DFT results

We ran rev-vdW-DF2 on the reaction CH2CHCHC* → CHCHCHC* + H* on Si-terminated TiSi(210) (axes b < c < a) and found that its length of the breaking C-H bond in the transition state is 1.45 Å, its magnitude of the imaginary vibrational wavenumber at the saddle point, slab kept rigid is 796 cm-1, its net QTAIM charge on the adsorbate in the transition state is -2.21 e and its ZPE correction to Ea,fwd is -0.12 eV.
We ran LDA on r²SCAN+rVV10 geometries on a free-standing (111) film of 5 cation layers cut from polar orthorhombic (Pca21) HfO2 (polar axis c, bare) (remark: not checked against measurements; includes the effect of the field from its faces' net charge) and found that its slab energy in excess of the bulk crystal divided by the total area of both surfaces is 1.669 J/m^2 and its energy difference E − Em (m: bulk monoclinic P21/c phase) is 516.4 meV per cation.
When an O atom (neighbours Ga at 1.84 Å (which has 4 O), Ga at 1.95 Å (5 O), Ga at 1.99 Å (6 O)) in Ga2O3 in the amorphous phase (quenched sample no. 1, free of defects) is calculated with LAK ΔSCF on r²SCAN geometries (remark: not checked against measurements; a learned potential made the glass), the oxygen 1s core-level binding energy minus its mean value in the film without defects is -0.37 eV.
When Mo(CO)6 adsorbed on a full inhibitor layer of butyltrihydroxysilane (bound by Si(nBu)(OH)3 + H* → SiC4H11O2* + H2O; 2.8 per nm²), less one molecule per cell, on amorphous SiO2 with 4.1 OH per nm² (1.45 nm² cell) is calculated with r²SCAN+rVV10 (remark: not checked against measurements; one patch of a glass that a learned potential made; the slab has a lower form), the molecular adsorption energy (negative if bound) is -0.79 eV.
We ran LC-ωPBE-D3(BJ)/SMD//B3LYP-D4 with no outer waters on the aqueous conversion of [In(C2H4NO2)(H2O)4]²⁺ (octahedral, singlet, ligand bound by 1 O on N and 1 carbonyl O, protonated at amide N) to [In(C2H4NO2)(H2O)5]²⁺ (pentagonal bipyramidal, singlet, ligand bound by 1 O on N and 1 carbonyl O, protonated at amide N) (balanced by liquid water; ligand, in any protonation state: acetohydroxamate) (remark: not checked against measurements) and found that its standard Gibbs energy change at 25 °C is 16.0 kJ/mol.
We ran r²SCAN+rVV10 on (Al,Gd):Hf0.5Zr0.5O2, tetragonal P42/nmc, 6.25% Al plus 6.25% Gd cation-site substitution with compensating vacancies on 3.12% of O sites (no applied stress, one SQS realization with cell contents Hf14Zr14Al2Gd2O62) (remark: the tetragonal cell is distorted, and is tetragonal only on average) and found that its mean Bader net atomic charge on aluminum is 2.58 e, its mean Bader net atomic charge on hafnium is 2.73 e, its mean Bader net atomic charge on zirconium is 2.69 e, its mean Bader net atomic charge on gadolinium is 2.22 e and its mean Bader net atomic charge on oxygen is -1.38 e.
When an O atom (bonded to 2 In and 2 Zn; 3.70 Å from the defect) at interstitial H (charge -1; as a hydroxyl; nearest metals Zn at 2.3 Å, Zn at 2.5 Å, In at 2.7 Å, In at 2.9 Å and In at 2.9 Å) in amorphous In-Zn oxide (In:Zn = 2:1) is calculated with DFT-r2SCAN (remark: not checked against measurements; a learned potential made the glass; it may ionize in a larger cell; metals trap two of the electrons, and in HSE06 such forms are almost never as stable as charge +1; includes a lasting rearrangement of the glass; without the cell's charged background, about 0.2 eV higher per unit of positive charge; with the core hole its sign may differ), the initial-state O 1s core-level binding energy shift relative to the O average in the defect-free film is -0.11 eV and the O 1s binding energy shift in the initial-state approximation, relative to the same atom without the defect is -0.31 eV.
We ran DFT-PBEsol on Hf-doped rutile TiO2 (1 Hf replacing Ti in 8 formula units) (single-domain C2/m phase at 0 K, (001) thin film with 0% in-plane biaxial strain, axes as in undistorted rutile, a ≤ b, strain held fixed) (remark: the same calculation in r2SCAN+rVV10 missed its lab check; undoped rutile TiO2 comes out much too soft) and found that its smallest principal component of the static permittivity tensor is 152, its middle eigenvalue of the static dielectric tensor is 243 and its static dielectric constant κ along the highest-permittivity principal axis is 338.
We ran BEEF-vdW on rescaled rev-vdW-DF2 geometries on Mo substituting for one Si atom at a depth of 2.6 Å in Si-terminated RhSi(011) (MnP structure) (shortest axis b, longest axis c) (remark: the same calculation in rev-vdW-DF2 missed its lab check on pure metals; reference state: a whole plane shifted sideways, so it may depend on the slab's size) and found that its solute segregation energy (zero at the corresponding site 4.2 Å deep, negative where this site is more stable) is -0.58 eV.
When the gas-phase dissociation SnCl3(OtBu) → SnCl2(OtBu) + Cl is calculated with PBE0-D3(BJ)//ωB97X-D3(BJ) (remark: not checked against measurements), the dissociation energy at 0 K is 3.53 eV.
When NH3 on H-terminated 4H-SiC(0001), all top-layer Si dangling bonds capped by H (not dissociated, surface concentration 1.02E14 cm-2) is calculated with r²SCAN+rVV10 (remark: not checked against measurements), the adsorption energy (negative if bound) is -0.10 eV.
When the reaction Si-CH3 + HCl → Si-Cl + CH4 of one molecule with one Si-CH3 bond in organosilicate glass (SiCOH) with one methyl group to three Si (modelled as Si30C10O55H30) (at one 1.83 Å bond picked as typical, with the attacked Si bonded to 3 O and 1 C, and the leaving C to 3 H and 1 Si at angles of 110°, 110° and 112° to the bond, in the product) is calculated with r²SCAN+rVV10 (remark: the glass is a bond-switching model), the net charge on the attacked Si by Bader partitioning is 3.20 e and the Bader charge of the chlorine from the molecule is -0.76 e.
We ran transition-state theory on optB88-vdW//r²SCAN+rVV10 on the reaction MoCl5 → MoCl5* (between the inhibitors) at a full inhibitor layer of butanethiol (bound by BuSH → C4H9S* + ½ H2; 5.7 per nm²), less one molecule per cell, on clean (0001) surface of ruthenium (A = 1.57 nm², P = 10 Pa) (remark: not checked against measurements; from a constrained structure, not a true saddle; the adsorbed precursor is ionized, so this holds only at about one per cell; the inhibitors move aside, over an unknown barrier; the top may be a constrained point on the way into the layer; with estimated vibrations) and found that its log10 of net reaction events per site per second at 250 °C, disregarding competing reactions is 4.1, its log10 of net reaction events per site per second at 400 °C, disregarding competing reactions is 4.1 and its log10 of net reaction events per site per second at 550 °C, disregarding competing reactions is 3.1.
When the H-transfer step from adsorbed CH2CHCC to the Mo(321) surface, CH2CHCC* → CHCHCC* + H* is calculated with harmonic transition-state theory on r²SCAN+rVV10//rev-vdW-DF2 (remark: the same calculation in rev-vdW-DF2 missed its lab check on barriers), the log10 of the forward rate constant in s⁻¹ at 200 °C is 8.1, the log10 of the forward rate constant in s⁻¹ at 300 °C is 9.0, the log10 of the forward rate constant in s⁻¹ at 400 °C is 9.7 and the base-10 logarithm of the per-site reverse rate constant in s⁻¹ at 300 °C and unit coverages is 3.7.
We ran r²SCAN+rVV10 on the etch step I(g) → I (on its neighbour Si), with the surface's Si-Si parted (the first reaction of I• near the Si-Si chain bond of (*Si)(*SiH)2SiI) on Si(110) with one H on each top Si atom (1.25 nm² supercell) and found that its Si-I separation at the saddle point (bond formed in the reaction) is 2.87 Å and its lower bound on the imaginary frequency of the first-order saddle point is 129 cm-1.
We ran B3LYP-D4/C-PCM on the second transition state in the aqueous cleavage of the Ge-Si bond of Ge(SiH3)(OH)2-SiH3 (a cluster model of SiGe) by OH⁻ (3 further explicit waters, etchant at 1 mol/L, associative path; at this point: Ge-Si breaks) and found that its length of the Ge–Si bond to the leaving group is 3.411 Å and its modulus of the imaginary frequency ωi is 55 cm-1.
When an O atom (neighbours Ga at 1.90 Å (which has 5 O), Zn at 2.03 Å (5 O), In at 2.11 Å (3 O), Ga at 2.30 Å (5 O); 4.08 Å from the defect) at an O vacancy holding one H (charge 0; as H on metal; the missing O was bonded to 2 In, 1 Ga and 1 Zn; nearest metals Zn at 1.6 Å, In at 2.1 Å, In at 2.7 Å, Ga at 3.2 Å and Zn at 3.5 Å) in low-density a-InGaZnO4 (ρ = 5.53 g/cm³) is calculated with HSE06 on r²SCAN geometries (remark: not checked against measurements; a learned potential made the glass; this form is never the stable one in HSE06), the ¹⁷O isotropic hyperfine coupling constant is -25.8 MHz, the ¹⁷O HFC tensor principal value of least magnitude is -14.4 MHz, the intermediate-magnitude principal value of the ¹⁷O hyperfine tensor is -14.7 MHz and the largest-magnitude ¹⁷O A-tensor principal component is -48.3 MHz.
When Zn+Si co-substituted GaN in the zinc blende structure (cation site fractions: Zn 4.17%, Si 4.17%) (no applied stress, one SQS realization with cell contents Ga44Zn2Si2N48) is calculated with r²SCAN+rVV10 (remark: not checked against measurements), the energy relative to the wurtzite phase is 18.1 meV per formula unit.
We ran ωB97X-D3(BJ) on the reactant complex (RC) for MoOCl4 + HOSiH2OSiH2OH → MoO(OSiH2OSiH2OH)Cl3 + HCl in the gas phase (singlet; path: proton relay through the neighboring OH; second reactant: a molecular model of a pair of neighbouring silanols; surface modeled: silica) and found that its molar entropy at 298 K and 1 bar referenced to the isolated reactants is -175.9 J/(mol K) and its sum of Hirshfeld charges on the atoms of the first reactant is -0.01 e.
When SiI3OC(CH3)(CHC(CH3)(O)) surface species on Ni/Si-terminated NiSi(111) is calculated with optB88-vdW//rev-vdW-DF2 (remark: the same calculation in rev-vdW-DF2 missed its lab check on binding energies; a lower, chelated state may have been missed), the harmonic free energy of adsorption at 10 Pa and 200 °C is -0.93 eV, the harmonic free energy of adsorption at 10 Pa and 300 °C is -0.60 eV and the harmonic free energy of adsorption at 10 Pa and 400 °C is -0.28 eV.
We ran RPBE on Ta on Si's site paired with one Si vacancy in Ta2Si in I4/mcm (remark: the same calculation in r2SCAN missed its lab check on diffusion in compounds; a lower path may exist) and found that its migration barrier in the basal plane is 5.93 eV and its basal-plane diffusion activation energy Q, E_f + Em, stoichiometric composition at 300 °C is 10.81 eV.
When an O atom (bonded to 4 In at 2.15 to 2.24 Å) (the higher in coupling of 2 such) in In2O3 in the amorphous phase (quenched sample no. 3, free of defects) is calculated with LAK on r²SCAN geometries (remark: such values missed their lab check; a learned potential made the glass), the ¹⁷O QCC (C_Q) is -2.09 MHz.
We ran PBEsol on rescaled r²SCAN geometries on a free-standing 0.68 nm thick (110) film of Ir in Fm-3m (5 atomic layers, 300 K, current along [1-10]) (remark: not checked against measurements; functionals differ widely on its moments) and found that its width-normalized ballistic conductance at ΔEF = -0.2 eV is 12.6 G₀/nm, its width-normalized ballistic conductance at ΔEF = -0.1 eV is 14.5 G₀/nm, its width-normalized ballistic conductance at ΔEF = +0.1 eV is 14.2 G₀/nm and its width-normalized ballistic conductance at ΔEF = +0.2 eV is 14.1 G₀/nm.
When a surface P atom (bonded to 3 In, and to Cl of the adsorbate; 0.4 Å below the adsorbate-free surface's top heavy atom) beside reacted Cl2 (split into Cl (on In) and Cl (on P)) on bare InP(110) surface (areal coverage of 0.68 per square nanometer) is calculated with r²SCAN on r²SCAN+rVV10 geometries (remark: other products may be lower), the net Bader charge of the phosphorus atom in the ground state is -0.11 e and the Bader atomic charge q(P) in the core-hole final state, hole charge counted is -0.32 e.